Simulation summary

Formula, Space group, Case, Functional, Remark, Result
ordered ScAs0.5Sb0.5, "P4/mmm, tetragonal", -, LDA, -, density of states within about 0.4 eV of the Fermi level 0.174 states/eV per atom
niobium vanadium oxide (Nb2VO6), "P42/mnm, tetragonal", "neutral vacant O site (site 1 of 2), simulation box of 36 atoms", HSE, not the ground state, density of states within about 0.4 eV of the Fermi level 0.043 states/eV per atom; spin polarisation near the Fermi level 72.72 %; net spin moment of the cell 12 μB; largest spin moment on one atom 2.159 μB
TaNb2MoW12 intermetallic, "Fmmm, orthorhombic", -, GGA-PBEsol, -, density of states within about 0.4 eV of the Fermi level 0.433 states/eV per atom; shear modulus (Hill average) 131.9 GPa; Young's modulus (Hill average) 344.4 GPa; highest zone-centre vibration of the computed cell 273.8 cm⁻¹; energy of mixing from NbMoW6 and TaNbW6 in the Pmmm structure -0.648 meV/atom; Poisson's ratio (Hill average) 0.305
lanthanum silver tin germanide (La3Ag4Sn2Ge2), "C2/m, monoclinic", -, r²SCAN+SOC, -, density of states within about 0.4 eV of the Fermi level 0.280 states/eV per atom
cubic Laves phase UAl2, -, "Sr-for-U substitution, site fraction 1/8", LDA, -, density of states within about 0.4 eV of the Fermi level 1.798 states/eV per atom; spin polarisation near the Fermi level 39.90 %; largest spin moment on one atom 1.863 μB
Pt4PdCu7, P-3m1, "Cd substituting for Cu (site 1 of 4), 3.57% Cd", GGA-PBEsol, -, density of states within about 0.4 eV of the Fermi level 0.412 states/eV per atom
tantalum molybdenum carbide (TaMoC2), "P-3m1, trigonal", "neutral vacant Ta site, simulation box of 36 atoms", HISS, -, density of states within about 0.4 eV of the Fermi level 0.373 states/eV per atom
ordered Mg7In0.5Ga0.5, "P4/mmm, tetragonal", -, r²SCAN, doubtful, density of states within about 0.4 eV of the Fermi level 0.346 states/eV per atom